| formula | space group | system | functional | remark | result |
|---|---|---|---|---|---|
| Ba5Zn3Ga2Pb | P-6m2 | - | r2SCAN | - | ρ_calc 5.85 g/cm³; ΔE vs. competing phases 1 meV atom⁻¹; cohesive energy E_c 2.57 eV per atom; density of states at the Fermi level 0.41 per eV per atom |
| cubic Ca3Ir4Ge4 | I-43m | - | r2SCAN | - | blueshift of the highest-frequency Raman-active mode under 1% linear compression 22.1 cm⁻¹ |
| tetragonal HgGa2GeAs4 | I-42m | - | evGW0 | - | calculated E_g 0.50 eV |
| orthorhombic HgBeS2 | Pna2_1 | - | r2SCAN+rVV10 | - | G 34 GPa; Young's modulus (Y) 89 GPa |
| trigonal ordered CdSe0.5S0.5 | P3m1 | - | Boltzmann equation in r2SCAN | - | r2SCAN BTE coherent share of κ_lat at 300 K 0.71 %; κ_ph anisotropy (most conductive over least conductive direction) at T = 300 K in r2SCAN 1; κ_lat along the lowest-conductivity axis (T = 300 K, r²SCAN) 8.04 W/mK; mean relative phonon linewidth at 300 K (r2SCAN) 2.0 %; average lattice thermal conductivity at 300 K from the Boltzmann transport equation with r2SCAN 8.05 W/mK |
| tetragonal BaAgSeF | P4/nmm | - | r2SCAN | - | ρ_calc 6.33 g/cm³; ΔE vs. competing phases -55 meV atom⁻¹; cohesive energy E_c 4.36 eV per atom |
| (11-22)-oriented hexagonal Hf5Si3N surface | P6_3/mcm | - | r2SCAN | - | specific surface energy 2.02 J m⁻² |
| Al2SeO6 | P42/mnm | (110) surface | r2SCAN | - | specific surface energy 1.29 J m⁻² |
| K3Ge3N5 | P-1 | - | r2SCAN | - | calculated E_g 1.50 eV |
| orthorhombic La(CN2)F | Cmcm | - | derived from AMSET without the carriers' screening of phonons (r2SCAN's bands fitted to HSE06's, with spin-orbit coupling), and from the phonons' Boltzmann equation (r2SCAN) | - | n-type zT_max at 900 K with κ_lat extrapolated from 300 K 0.161 |
| tetragonal Ca3ScPd4 | P4/mmm | - | r2SCAN | - | ρ_calc 5.96 g/cm³; ΔE vs. competing phases 10 meV atom⁻¹; cohesive energy E_c 4.06 eV per atom; density of states at the Fermi level 0.45 per eV per atom |
| Ti2ZnN MAX phase | - | - | PBEsol | - | magnetization M 0.00 μB per atom |
| Nd3ScO6 | R-3 | - | HSE06 | 4f levels left out | calculated E_g 5.78 eV |
| trigonal Rh2Cu | P-3m1 | - | r2SCAN | - | mean atomic volume 13.1 Å³/atom |
| trigonal Ba6Mo3O14 | P3 | - | r2SCANh | - | calculated smallest direct band-gap energy E_g,dir 1.15 eV; calculated E_g^SOC 1.10 eV; ρ_calc 5.31 g/cm³; ΔE vs. competing phases 95 meV atom⁻¹ |
| orthorhombic Sc12MgCo5 | Immm | - | r2SCAN | - | E_f -0.14 eV per atom |
| tetragonal Mn3Co4Sn | I4/mmm | - | r2SCAN | - | E_f -0.11 eV per atom |
| rhombohedral CaHfN2 | R-3m | - | r2SCAN | - | bulk elastic modulus 181 GPa |
| La4Pb2O | I4/mmm | - | r2SCAN | - | G 29 GPa; Young's modulus (Y) 75 GPa |
| Sc2MoO6 | P42/mnm | - | r2SCAN+rVV10 | - | magnetization M 0.00 μB per atom |
| iota-phase Ce7O12 | - | - | r2SCAN+rVV10 | - | magnetization M 0.21 μB per atom |
| MoO2 | Pnma | - | r2SCAN+U | - | G 78 GPa; Young's modulus (Y) 205 GPa |
| (11-20)-oriented C14 MoBe2 surface | P6_3/mmc | - | r2SCAN+rVV10 | - | workfunction 4.90 eV |
| (100)-oriented cubic Ti3PbC surface | Pm-3m | - | LDA | - | specific surface energy 1.77 J m⁻² |